DFT results

r2SCAN+D3(BJ) predicts that Zr2BrCl3I4 (P1) (remark: doubtful) has a m_e* of 2.88 m_e.